Calculated properties

Within PBEsol+DMFT at 600 K with a fixed double counting, paramagnetic, Ni₄PtAu (P4/mmm) (double counting: fixed, kelvin: 600) is found to have a DMFT-calculated electronic gap of the paramagnet of 0.0 eV, a DMFT quasiparticle mass enhancement m*/m_b of 2.0, a DMFT Sommerfeld coefficient per mole of formula units of 64.5 mJ/(mol K²), a largest dynamically screened local magnetic moment along a single axis in the paramagnetic phase (DMFT) of 0.4 μB and a largest unscreened (instantaneous) local moment along one axis within DMFT of 1.05 μB.